Computed values

harmonic transition-state theory on r2SCAN+rVV10//rev-vdW-DF2 run on the reaction Ir(hfac)(CO)2* + O* → Ir(hfac)(CO)* + CO2* on Ir(211), hfac: hexafluoroacetylacetonate (remark: the same calculation in rev-vdW-DF2 missed its lab check on barriers; only an estimate, as no saddle converged) finished: log10 of the forward rate constant in s⁻¹ at 200 °C, per site at unit coverages = -7.3, log10 of the forward rate constant in s⁻¹ at 300 °C, per site at unit coverages = -3.7, log10 of the forward rate constant in s⁻¹ at 400 °C, per site at unit coverages = -1.2, base-10 logarithm of the per-site reverse rate constant in s⁻¹ at 300 °C and unit coverages = 1.3
DD-r2SCAN run on 3C-carborundum (space group F-43m), Au(Si), lowest-energy configuration for each charge state (remark: the spin is unsure; not checked against measurements) finished: minimum principal component of the elastic dipole tensor, charge state +1, Fermi level at the valence band maximum (positive for expansion) = 6.8 eV, second-largest principal value of the elastic dipole tensor P_ij at q = +1 with the Fermi level at the valence band edge (positive sign for expansion) = 14.3 eV, largest eigenvalue of the defect force-dipole tensor at charge +1, with the Fermi level at the valence band edge (positive when the defect expands the lattice) = 14.3 eV
ωB97M-V//ωB97X-D3(BJ) run on gas-phase dissociation LaCp2(SiH3)⁻ → LaCp2 + SiH3⁻ (remark: not checked against measurements) finished: 0 K dissociation energy = 1.93 eV
r²SCAN run on amorphous In-Zn oxide (In:Zn = 1:3), In atom (bonded to 5 O; 3.14 Å from the defect) at an O vacancy (charge +2; the missing O was bonded to 1 In and 3 Zn; nearest metals Zn at 2.3 Å, Zn at 2.3 Å, Zn at 2.5 Å, In at 2.5 Å and Zn at 3.1 Å) (remark: not checked against measurements; a learned potential made the glass; includes a lasting rearrangement of the glass; without the cell's charged background, about 0.2 eV higher per unit of positive charge; with the core hole its sign may differ) finished: initial-state contribution to the In 1s binding energy shift from the average over In atoms in the defect-free film = -0.21 eV, ΔE_B(In 1s, initial state) with respect to the same site in the defect-free cell = -0.07 eV